DFT results

Calculations on La2PtSi (space group Amm2) with DFT (r2SCAN) yield a zz component of the Si electric-field-gradient tensor in its principal axis system of -2.30 ×10²¹ V/m² and a η_Q(Si) of 0.66.

Calculations on AgAu₂CaZn₂ (space group No. 164) with DFT (r2SCAN) yield a real permittivity ε′ at 633 nm of -8.1 and an ε_2 at 633 nm of 11.

Calculations on alpha-Cu₂O₇P₂ with DFT (r2SCAN) yield a Cu 3d electron count per atom (filled states) of 9.2, a DOS-weighted average of E − E_VBM over occupied Cu 3d states of -1.80 eV, a P 3p electron count per atom (filled states) of 1.1, a DOS-weighted average of E − E_VBM over occupied P 3p states of -6.30 eV, an O 2p electron count per atom (filled states) of 5.1 and a DOS-weighted average of E − E_VBM over occupied O 2p states of -3.92 eV.

Calculations on In₆LaY (space group No. 123) with DFT (r2SCAN) yield a cell volume per atom of 25.8 Å3/atom.

With DFT (r2SCAN), we obtain for CuScSn₂ (space group No. 63) a zz component of the Sc electric-field-gradient tensor in its principal axis system of 1.27 ×10²¹ V/m², a η_Q(Sc) of 0.47, a Sc quadrupolar coupling constant C_Q (absolute value) of 6.77 MHz, a max. NQR freq. (Sc) of 1.42 MHz, a zz component of the Cu electric-field-gradient tensor in its principal axis system of 1.81 ×10²¹ V/m² and a η_Q(Cu) of 0.01.

With DFT (r2SCAN), we obtain for Ba₄Ca₂Sr₉ (space group No. 2) a mean Bader atomic volume of barium of 53.7 Å3, a mean Bader atomic volume of strontium of 54.2 Å3 and a mean Bader atomic volume of calcium of 70.0 Å3.

Calculations on Al₂As₂O₇Rb₂ (space group No. 164) with DFT (r2SCAN) yield an As 4p electron count per atom (filled states) of 1.7, a DOS-weighted average of E − E_VBM over occupied As 4p states of -3.35 eV, an O 2p electron count per atom (filled states) of 5.1 and a DOS-weighted average of E − E_VBM over occupied O 2p states of -2.49 eV.

Calculations on UNi4Al (space group F-43m) with DFT (r2SCAN) yield a wavelength of the reflectance dip of 580 nm and a R_min at the reflectivity dip of 50 %.

With hybrid DFT (HSE06), we obtain for GeOsRuTi (space group No. 216) a theoretical minimum vertical gap between the valence and conduction bands of 1.27 eV, a theoretical E_g^SOC of 0.65 eV and a theoretical SOC-corrected minimum direct gap of 1.23 eV.

Calculations on Ag4In5Ga2 (space group P-1) with DFT (r2SCAN) (remark: metallic, and in good metals electrons carry most of the heat) yield a bulk modulus divided by modulus of rigidity of 4.66, a longitudinal wave speed c_L of 3.06 km s⁻¹, a v_t of 1.25 km s⁻¹, an average sound velocity of 1.42 km s⁻¹, a characteristic Debye temperature Θ of 153 K and a minimum lattice thermal conductivity κ_min of 0.41 W/(m K).

With DFT (r2SCAN), we obtain for F₁₂In₂OZr₃ (space group No. 166) a bulk modulus of 60 GPa.

Calculations on Cu₄Hf₃Si₂ (space group No. 189) with DFT (r2SCAN) yield an optical reflectivity R at 450 nm of 52 %, an optical reflectivity R at 550 nm of 51 %, an optical reflectivity R at 633 nm of 50 % and an optical reflectivity R at 650 nm of 50 %.

Calculations on Hf₄Ni₂PSb (space group No. 6) with DFT (r2SCAN) yield a hafnium 5d density of states at the Fermi energy per eV per hafnium atom of 0.78, a nickel 3d density of states at the Fermi energy per eV per nickel atom of 0.55, an antimony 5s density of states at the Fermi energy per eV per antimony atom of 0.011, an antimony 5p density of states at the Fermi energy per eV per antimony atom of 0.14 and a phosphorus 3p density of states at the Fermi energy per eV per phosphorus atom of 0.082.

With r2SCAN+rVV10, we obtain for C₁₂H₁₀N₂O₃ (space group No. 2) a m_e* of 12.00 mₑ.

With DFT (r2SCAN), we obtain for H₈Hg₂NaRb₃ (space group No. 164) a Bader partial charge averaged over Rb sites of 0.81 e, a Bader partial charge averaged over Na sites of 0.83 e, a Bader partial charge averaged over Hg sites of 0.10 e and a Bader partial charge averaged over H sites of -0.44 e.

Calculations on Ni₂RhSr (space group No. 166) with DFT (r2SCAN) yield a cell volume per atom of 19.3 Å3/atom.